PBE run on YB6 [Pm-3m], Hf substituting for Y, 1 in 8 finished: unit-cell parameter a = 4.102 Å, ⟨dNN⟩ (dopant site, 24-fold coordination) = 3.083 Å, change in cell volume per atom = 0.294 %
RPBE run on InCu₃O₂(0001) surface [R-3m], 13.0 Å thin film (remark: doubtful: it includes the strain energy of another functional's geometry) finished: surface energy per unit area = 0.0 J/m²
HSE06@PBE run on YAlO₃, (11-20)-oriented slab, thickness ≈ 11 Å finished: theoretical direct band gap = 5.654 eV
LDA run on NbN, (11-20)-oriented slab, about 9 Å thick, with aluminum in place of the outermost niobium (remark: doubtful) finished: average DOS within approximately ±0.2 eV of the Fermi level = 0.161 states/eV per atom
PBE+D3(BJ) run on Ga₃AlAs₄(010) surface [Cm], 4.1 Å thin film (remark: doubtful: it includes the strain energy of another functional's geometry) finished: surface energy per unit area = 0.7 J/m²
MACE-MPA-0 (machine-learned potential) run on YGe₂NbO₈ [I-4], neutral Nbᵢ center, 24 atoms per supercell, pure elements as reference finished: E_form = 2.1 eV
LDA run on Bi₃SbS₆, isolated sheet (remark: doubtful) finished: E_vac − E_CBM = 5.5 eV
PBEsol run on Mo₂GaC MAX phase [P6₃/mmc], B_C center, -0.75% biaxial strain in the (0001) plane (indexed on the ordered cell), 25% B doping finished: average DOS within approximately ±0.4 eV of the Fermi level = 0.569 states/eV per atom